Crystal, Space group, Case, Theory, Remark, Result
thermal atomic layer deposition of NiAl on the Al/Ni-terminated NiAl(110) surface using nickel acetylacetonate (Ni(acac)2) followed by Al(CH3)2Cl and then H2, -, "doses: 10 Pa for 2 s then 100 Pa for 10 s then 100 Pa for 10 s, with 5 s purges, acac: acetylacetonate", a mean-field microkinetic model on r2SCAN+rVV10//rev-vdW-DF2 (worse than guessing on published processes), "this model missed its lab check; the model has no sink for the precursor's carbon, so any that stays limits growth; saturation is unsure, as dense layers rebuild the surface; no growth of NiAl, with solid Al2O3 favoured; that may be false, as this functional puts deposition too far uphill; not yet steady; a gap in growth may be false, as a full layer can jam in the model", net number of Al atoms deposited per unit area per cycle at 200 °C 0.024 atoms/nm²; net number of Ni atoms deposited per unit area per cycle at 200 °C 0.00 atoms/nm²; net number of Al atoms deposited per unit area per cycle at 300 °C 0.13 atoms/nm²; net number of Ni atoms deposited per unit area per cycle at 300 °C 0.00 atoms/nm²
otherwise hydrogen-covered silicon (001)-(2×1) surface, -, "reaction BH3(g) → BH2* + H* (dissociative adsorption; BH2 goes to the Ge atom and H to the Si atom) at the two atoms of one dimer (bare Si and bare Ge), 2.36 nm² cell", ωB97M-V//r2SCAN+rVV10, r2SCAN+rVV10 missed its lab check on barriers, activation energy with respect to the adsorbed reactant 0.02 eV; ETS relative to separated reactants -1.88 eV
4H-carborundum, -, "Ti-for-Si substitution paired with interstitial O, 4H polytype, charge 0, Cs symmetry, local vibrational mode: the highest of 2, an asymmetric C-O-Si stretch", HSE06 at r2SCAN's lattice, the structure may be metastable in r2SCAN, wave number within the harmonic approximation 1269 cm-1
"O_i defect in amorphous In-Ga-Zn oxide, cation ratio In:Ga:Zn = 3:1:1", -, "at a site where it rests at charge 0 as a peroxide ion, with O bonded to Zn at 1.96 Å, In at 2.22 Å, In at 2.26 Å, and O bonded to Ga at 2.03 Å, Zn at 2.05 Å, In at 2.59 Å", HSE06 (relaxed in HSE06), "a learned potential made the glass; not checked against measurements, and a related check on crystals missed; the RPA puts such levels lower in energy; one site in one model", (0/-2) charge transition level below the CBM 0.88 eV
gaseous P(OH), -, name: hydroxophosphorus, ωB97X-D3(BJ), -, "harmonic frequency ω_1 (of 3 modes, lowest first) 852 cm-1; harmonic frequency ω_2 (of 3 modes, lowest first) 922 cm-1; harmonic frequency ω_3 (of 3 modes, lowest first) 3852 cm-1"
dinickel silicide (Ni2Si), No. 62, "randomly distributed Si vacancies, 12.0 per 100 lattice sites, or 36% of the Si sites, atoms at rest, averaged over directions", r2SCAN + Kubo-Greenwood on PBEsol geometries, not checked against measurements; the lattice partly rebuilt itself on relaxing; not fully relaxed, residual resistivity ρ0 105 μΩ cm; residual resistivity per unit defect concentration 8.8 μΩ cm per % of sites
gas-phase protolysis CoCp(CO)2 + HI → CoI(CO)2 + CpH, -, -, r2SCAN-D4//ωB97X-D3(BJ), the same calculation in ωB97M-V missed its lab check on transition metals' reaction enthalpies, enthalpy change from reactants to products at 298 K 71.0 kJ/mol
La_W in free-standing monolayer 2H-WSe2, -, -, DFT-HSE06, such values missed their lab check, (-1/-2) charge transition level above the VBM 1.78 eV; (-1/-2) charge transition level below the CBM 0.30 eV; (-1/-2) transition level referenced to vacuum -3.69 eV